Computed values

[DD-PBE0 on HSE06 geometries] β-Ga2O3 in C2/m, monoclinic, In_Ga–O_i, charge -1, spin 1/2, on the Ga site with 6 O at a mean 2.00 Å, about C1 symmetry, nucleus: Ga with 5 O at 1.85 to 2.10 Å, 2.1 Å from the atom with the most spin, mean of 2 alike (remark: this charge is never the stable one; the isotropic part lacks core polarization): ⁶⁹Ga isotropic hyperfine coupling = -78.9 MHz, axial hyperfine coupling constant b of ⁶⁹Ga (with A∥ = a + 2b) = -1.67 MHz
[DFT-HSE06] wurtzite GaN in P63mc, B on Ga's site next to Fe on Ga's site, charge +1, spin 3, about C1 symmetry, nucleus: Ga with 4 N at 1.94 to 1.96 Å, 3.18 Å from the atom with the most spin (remark: a state with opposed spins is lower; not HSE06's ground state; the isotropic part lacks core polarization): ⁶⁹Ga isotropic hyperfine coupling = 5.16 MHz, axial hyperfine coupling constant b of ⁶⁹Ga (with A∥ = a + 2b) = 0.93 MHz